Computed values

Σ67 (337)[1-10] symmetric tilt grain boundary in fcc Ag / DFT (r2SCAN) (remark: a lower structure may exist; may depend on the cell's size) / nearest-neighbour Ag–Ag spacing (minimum) 2.72 Å